DFT results

According to r2SCAN+rVV10, a surface Si atom (bonded to 3 Co and 2 Si, and to Al of the adsorbate; level with the adsorbate-free surface's top heavy atom; one of 2 alike) beside reacted AlMe2Cl (split into CH3AlCl (on Co and Si) and CH3 (on Si)) on adsorbate-free CoSi2(111) cut to expose an intact Si-Co-Si sandwich layer (adsorption density 0.91 nm⁻²) (remark: other products may be lower) has a minimum bond distance r_min(Si–Co) of 2.24 angstrom, a length of the longest silicon–cobalt bond of 2.28 angstrom, a shortest Si–Si bond of 2.56 angstrom, a d_max(Si–Si) of 2.61 angstrom and a bond length between surface Si and adsorbate Al of 2.71 angstrom.